First-principles data

Σ97 (5 5 12)[1-10] symmetric tilt grain boundary in bcc W by r2SCAN => d_min(W-W) 2.50 Å